[DFT-r2SCAN] reduced-density amorphous InGaZnO4 (ρ = 4.75 g cm⁻³), O atom (bonded to 2 In and 1 Ga; 2.42 Å from the defect) at an O vacancy (charge +2; the missing O was bonded to 2 In and 2 Zn; nearest metals Zn at 1.9 Å, Zn at 2.3 Å, In at 2.3 Å, In at 3.0 Å and Zn at 3.3 Å) (remark: such values missed their lab check; a learned potential made the glass; the structure isn't a minimum in HSE06; includes a lasting rearrangement of the glass): ¹⁷O NMR quadrupolar coupling parameter C_Q = 5.07 MHz, EFG asymmetry parameter η = 0.49